At the r²SCAN level, hexagonal Sr3BP3 [P63/m] shows a density of 3.19 g/cm³, an energy above competing phases of 152 meV/atom and a cohesive energy of 4.07 eV/atom.